DFT results

Q: What does rev-vdW-DF2//r²SCAN+rVV10 give for the reaction Mo(MeCp)(CO)2(NO) → Mo(MeCp)(CO)(NO)* + CO (Mo(MeCp)(CO)2(NO) = dicarbonyl(methylcyclopentadienyl)(nitrosyl)molybdenum) on β-Si3N4(0001) with 6.0 OH and 6.0 NH per nm² (1.50 nm² cell) (remark: r2SCAN+rVV10 missed its lab check on barriers; a lower path may exist; the slab has a lower form)?
A: The activation barrier from the adsorbed state is 1.60 eV and the saddle-point energy relative to the isolated reactants is 0.96 eV.

Q: What does RPBE//r²SCAN+rVV10 give for the reaction Si2H6(g) → Si2H5* + H* (dissociative adsorption) at the two atoms of the upper terrace's last dimer (bare Si and bare Si) on otherwise hydrogen-terminated Si(001) 2x1 surface with rebonded SB-type steps (4.73 nm² cell) (remark: r2SCAN+rVV10 missed its lab check on barriers; a bare dimer is flat rather than buckled in some state)?
A: The activation energy from the adsorbed state is -0.08 eV, the energy of the transition state above the separated reactants is 0.23 eV, the reverse reaction barrier is 1.90 eV and the overall activation energy, largest rise from any state to a later one is 0.31 eV.

Q: What does HSE06-D3(BJ)//r²SCAN+rVV10 with a ωB97M-V cluster correction give for the etch step (*O)3Si(OCH3) + HF(g) + H2O(g) → (*O)3SiF + CH3OH(g) + H2O(g) (HF replacing OCH3, with H2O as the proton's relay) on OH-terminated SiO2(101) (α-cristobalite, single silanols, 4.9 OH nm⁻²) (1.63 nm² cell) (remark: r2SCAN+rVV10 missed its lab check on barriers)?
A: The activation energy from the adsorbed state is 1.30 eV, the ΔE_TS vs. isolated reactants is -0.02 eV, the reverse activation energy relative to the adsorbed products is 1.15 eV and the effective barrier (largest energy rise from an earlier to a later state along the pathway, including desorption) is 1.30 eV.

Q: What does rev-vdW-DF2//r²SCAN+rVV10 give for the reaction benzaldehyde → benzaldehyde* (bound by its C and its O) on amorphous HfO2 with 6.7×10¹⁴ OH/cm² (1.19 nm² cell) (remark: r2SCAN+rVV10 missed its lab check on barriers; one patch of a glass that a learned potential made)?
A: The activation barrier from the adsorbed state is 0.55 eV and the saddle-point energy relative to the isolated reactants is -0.60 eV.

Q: What does RPBE//r²SCAN+rVV10 give for the reaction O-H* + Si(nPr)Cl3 → O-Si(nPr)Cl2* + HCl (first ligand exchange) on α-phase Al2O3(0001) surface after hydroxylation, with an areal density of bridging OH of 15.3 nm⁻² (1.37 nm² cell) (remark: r2SCAN+rVV10 missed its lab check on barriers)?
A: The activation energy from the adsorbed state is 1.48 eV, the energy of the transition state above the separated reactants is 1.81 eV, the reverse barrier relative to an intermediate state is 0.86 eV and the overall reaction barrier, maximum energy rise from any state to a subsequent state, including product desorption is 1.95 eV.

Task: estimate the ωB97M-V//r²SCAN+rVV10 result for the ligand transfer F* + AlCl3 → Cl* + AlFCl2, which hands Cl to a top Zr atom (originally bonded to 5 F and 3 O) on fluorinated monoclinic ZrO2(-111), with 18.0 F per nm² (1.33 nm² cell) (remark: r2SCAN+rVV10 missed its lab check on barriers; a higher saddle may lie on the way; the starting site has a lower form; the surface is metastable, as it has a lower form).
Answer: activation energy from the adsorbed state 0.72 eV, ΔE_TS (relative to the separated reactants) -0.84 eV, reverse activation energy from the adsorbed products 0.00 eV and overall activation energy with desorption included, taken as the largest climb from any state to a later one 1.73 eV

Task: estimate the r²SCAN+rVV10 result for the reaction H* + H* → H2(g) (recombinative desorption) at neighbouring atoms of two dimers in one row (Si-H and Si-H) on Si(001)-2x1:H containing one P atom in the subsurface position right below the reaction site (2.36 nm² cell) (remark: this method missed its lab check on barriers).
Answer: forward reaction barrier, E_a,fwd 1.71 eV and reverse activation energy from the adsorbed products 0.45 eV

Task: estimate the r²SCAN+rVV10 result for the reaction CH3* + H* → CH4(g) (recombinative desorption) at two bonded surface atoms (Ga-CH3 and N-H) on otherwise uncovered (11-20) surface of GaN (1.14 nm² cell) (remark: this method missed its lab check on barriers).
Answer: forward reaction barrier, E_a,fwd 2.07 eV and reverse activation energy from the adsorbed products 1.40 eV

Q: What does RPBE//r²SCAN+rVV10 give for the reaction O-Hf(NMe2)3* + H2O → O-Hf(NMe2)2(OH)* + HNMe2 (co-reactant's ligand exchange; following O-H* + Hf(NMe2)4 → O-Hf(NMe2)3* + HNMe2; the grafted Hf is bonded to one O and two OH of the surface) on hydroxyl-covered (0001) face of hexagonal La2O3 with an areal density of 10.0 OH nm⁻² (1.20 nm² cell) (remark: r2SCAN+rVV10 missed its lab check on barriers; a higher saddle may lie on the way; the saddle covers only a later part of the step)?
A: The E_a from the start of the path is 0.92 eV, the energy of the transition state above the separated reactants is 0.00 eV, the reverse activation energy from the adsorbed products is 0.00 eV and the overall reaction barrier, maximum energy rise from any state to a subsequent state, including product desorption is 0.92 eV.

Task: estimate the RPBE//r²SCAN+rVV10 result for the reaction SiHCl* → Si* + HCl(g) (elimination from an adsorbed fragment; the group's Cl leaves with one of its own H atoms) bridging the two atoms of one dimer (Ge and Ge) on otherwise H-covered Si(001)-2×1, with its top layer of Ge (2.36 nm² cell) (remark: not checked against measurements).
Answer: forward reaction barrier, E_a,fwd 2.37 eV and reverse activation energy from the adsorbed products 0.47 eV

Task: estimate the HSE06-D3(BJ)//r²SCAN+rVV10 result for the reaction H* + H* → H2(g) (recombinative desorption) at two bonded surface atoms (Ga-H and As-H) on otherwise clean GaAs(111)A-2×2 (1.66 nm² cell) (remark: r2SCAN+rVV10 missed its lab check on barriers; a higher saddle may lie on the way).
Answer: forward reaction barrier, E_a,fwd 1.37 eV and reverse activation energy from the adsorbed products 1.51 eV

Q: What does PBE0-D3(BJ) on r²SCAN+rVV10 geometries give for the reaction Si-CH3 + H2O → Si-OH + CH4 of one molecule with one Si-CH3 bond in OSG network (SiCOH) of composition Si30C10O55H30 with a third as many CH3 groups as silicon atoms (at the bond with the lowest transition state found) (remark: barely checked against measurements; the glass is a bond-switching model; probably about 0.2 eV too low, to judge by coupled cluster on molecules)?
A: The barrier height from the molecule's lowest-energy configuration adjacent to the bond is 1.85 eV.

Q: What does ωB97M-V//r²SCAN+rVV10 give for the reaction Si-H* + Hf(NMe2)4 → Si-Hf(NMe2)3* + HNMe2 (Hf(NMe2)4 = tetrakis(dimethylamido)hafnium) on H-terminated 4H-SiC(0001) (one H per surface Si atom) (0.98 nm² cell) (remark: r2SCAN+rVV10 missed its lab check on barriers; from a constrained structure, not a true saddle; on the hexagonally stacked one of this polytype's two terraces)?
A: The activation barrier from the adsorbed state is 0.85 eV and the saddle-point energy relative to the isolated reactants is 0.10 eV.

Task: estimate the r²SCAN+rVV10 result for the reaction [CH3O]* + Hf(NMe2)4 → NMe2* + [CH3O]Hf(NMe2)3 (Hf(NMe2)4 = tetrakis(dimethylamido)hafnium) at a full inhibitor layer of trimethoxy(propyl)silane (bound by Si(nPr)(OMe)3 → SiC5H13O2* + CH3O*; 1.7 per nm²) on bare TiN(100) (1.78 nm² cell) (remark: not checked against measurements; an unconfirmed saddle; its electronic state is in doubt).
Answer: activation barrier from the adsorbed state 1.02 eV

Q: What does r²SCAN+rVV10 give for the reaction GeH4(g) → GeH3* + H* (dissociative adsorption) at the two atoms of one dimer (bare Si and bare Si) on clean (001)-oriented Si0.75Ge0.25 surface with a 2×1 surface unit cell (2.41 nm² cell) (remark: this method missed its lab check on barriers; one random arrangement of the alloy)?
A: The activation energy from the adsorbed state is 0.49 eV, the energy of the transition state above the separated reactants is -0.08 eV, the reverse reaction barrier is 2.28 eV and the overall activation energy, largest rise from any state to a later one is 0.49 eV.

Task: estimate the RPBE//r²SCAN+rVV10 result for the reaction HfCl4 → HfCl3* + Cl* on Cu (111), bare (0.88 nm² cell) (remark: r2SCAN+rVV10 missed its lab check on barriers).
Answer: activation barrier from the adsorbed state -0.05 eV and saddle-point energy relative to the isolated reactants 0.81 eV